When Ga on Zn's site next to interstitial O in InGaZnO4 [P2/m] (with its cations ordered, in its lowest form at each charge) is calculated with hybrid DFT (HSE06) (remark: the pair may not be bound; not checked against measurements), the thermodynamic transition level ε(+1/-1) relative to the valence band maximum at a hydrostatic volumetric strain of -1.5% is 2.072 eV, the thermodynamic transition level ε(+1/-1) relative to the valence band maximum at a hydrostatic volumetric strain of +1.5% is 2.135 eV, the thermodynamic transition level ε(+1/-1) relative to the valence band maximum under -2% biaxial strain in the (001) plane is 2.383 eV, the thermodynamic transition level ε(+1/-1) relative to the valence band maximum under +2% biaxial strain in the (001) plane is 1.821 eV, the (+1/-1) charge transition level above the VBM at -1% strain under uniaxial stress along [100] is 2.156 eV and the (+1/-1) charge transition level above the VBM at +1% strain under uniaxial stress along [100] is 2.060 eV.
When the second transition state in the aqueous cleavage of the Si-O bond of Si(OH)3-OGa(OH)2(H2O) (a cluster model of a silicate of Ga) by HF2⁻ (3 further explicit waters, etchant at 1 mol/L, associative path; at this point: 2 H transfers) is calculated with ωB97M-V/SMD//B3LYP-D4, the Wiberg index of the scissile Si–O bond to the leaving group is 0.55, the q_IAO(central Si) is 1.90 e and the partial charge on the leaving oxygen from intrinsic atomic orbital analysis is -0.96 e.